Li4Sc2O5 (space group R3m) | derived from HSE06, and from the study of doping limits (r²SCAN, against HSE06's band edges) | energy difference between the n-type and p-type doping limits: 1.81 eV
Ta2CrB2 (space group P4/mbm), (310) surface, no spin | r2SCAN | work function φ: 4.45 eV
polar orthorhombic ZrO₂ | r²SCAN+rVV10 | total magnetic moment per atom: 0.00 μ_B/atom
tetragonal SrMg₉Pt₂ (space group I4₁/amd) | PBEsol | total magnetic moment per atom: 0.00 μ_B/atom
orthorhombic MgZn₂S₃ (space group Cmc2₁) | DD-RSH-CAM with spin-orbit coupling | theoretical band gap: 4.64 eV
orthorhombic Bi₂₄V₂O₄₁ (space group P222), neutral O vacancy | r2SCAN | change in total supercell magnetisation on introducing a vacancy: 0.00 μB
tetragonal TaNb₂W₂ (space group I4/mmm) | r²SCAN+rVV10 | total magnetic moment per atom: 0.00 μ_B/atom
monoclinic CaMgF₄ (space group C2/c) | r2SCAN | calculated density: 3.18 g cm⁻³ | formation energy with respect to competing phases: 36 meV per atom | cohesive energy Ec: 5.22 eV/atom
orthorhombic Sr₃Pd₄Sb₄ (space group Immm) | r2SCAN | shear modulus G: 37 GPa | Young's modulus (Y): 96 GPa
hexagonal BaSnSi₃O₉ (space group P6̄c2) | r2SCAN | calculated density: 4.12 g cm⁻³ | formation energy with respect to competing phases: -28 meV per atom | cohesive energy Ec: 6.10 eV/atom
monoclinic Ti₅VC₄ (space group C2/m), interstitial B atom | r2SCAN | binding energy of a single interstitial B atom: 1.21 eV | ΔV on adding one B atom: 5.4 Å³ | change in total cell magnetisation on addition of one boron atom: 0.00 μB
tetragonal Y₂SiTe (space group I4₁/amd) | r²SCAN+rVV10 | total magnetic moment per atom: 0.00 μ_B/atom
tetragonal ordered CdGe₀.₅Si₀.₅N₂ (space group I4̄) | r2SCAN | clamped-ion dielectric constant ε∞ for polaron modeling: 5.68 | zero-frequency permittivity ε(0) used in polaron modelling: 11.2 | ⟨ħω_LO⟩: 72 meV
orthorhombic CaMg₃O₄ (space group Cmmm) | HSE06 | theoretical band gap: 5.81 eV
tetragonal Sc₂TiN₃(0 0 1) surface (space group I4/mmm) | r2SCAN (remark: on (001), next to N and Sc) | H₂ dissociation barrier relative to the adsorbed molecule at the r2SCAN level: 0.71 eV | activation barrier Ea for dissociative adsorption of H₂(g) calculated with the r2SCAN functional: 0.634 eV | r²SCAN co-adsorption energy of adjacent H₂ fragments: 0.59 eV | r2SCAN saddle-point energy for H₂ dissociation: 0.63 eV
monoclinic Na₂Ti₃O₇ (space group P2₁/m) | G₀W₀@r²SCAN, before the exciton | theoretical QP gap Eg (G₀W₀, no e–h interaction): 5.28 eV
rhombohedral MgFeTi(PO₄)₃ (space group R3c) | r²SCAN+U | shear modulus G: 65 GPa | Young's modulus (Y): 168 GPa
monoclinic Ba₂Pd₉Sb₃ (space group C2/c) | PBEsol | B0: 92 GPa
NiSi2 (space group Fm-3m) | r²SCAN, harmonic | lowest zone-centre optical mode frequency calculated with r2SCAN (negative if imaginary): 319 1/cm | largest vibrational wavenumber at the Brillouin-zone centre (r2SCAN, LO shift omitted): 338 1/cm | lowest cell-doubling phonon frequency (r2SCAN, negative if imaginary): 108 1/cm | r2SCAN most negative phonon frequency (0 if no imaginary modes): 0 1/cm | ω_max (r2SCAN): 423 1/cm | r²SCAN mean phonon frequency: 283 1/cm
triclinic In₅SnSb₃Te (space group P1) | HSE06 | theoretical Eg^dir: 0.23 eV | theoretical E_gap with SO coupling: 0.00 eV | calculated density: 5.52 g cm⁻³ | formation energy with respect to competing phases: 11 meV per atom
cubic PdCu₇ (space group Fm3̄m) | r2SCAN | mean E_vac for a set of vacancies: 1.22 eV
rhombohedral Bi₃InTe₆(0001) surface (space group R3m) | r²SCAN+rVV10 | surface energy: 0.16 J m⁻²
rhombohedral K₅CuSb₂ (space group R3̄m) | r2SCAN | calculated density: 2.92 g cm⁻³ | formation energy with respect to competing phases: 0 meV per atom | cohesive energy Ec: 2.15 eV/atom
Chevrel-phase TlMo₆Se₈(101̄1) surface | RPBE | DFT-RPBE CO adsorption energy: -1.10 eV